crystal	symmetry	theory	remark	unit-cell edge length a [Å]	length of lattice vector b [Å]	unit-cell edge length c [Å]	∠(a, c) [°]
CsSbSe2	P21/c	rev-vdW-DF2	-	7.610	10.149	7.512	102.52
ICl	P21/c	PBE	it relaxed far from the starting structure	12.352	5.794	11.906	110.35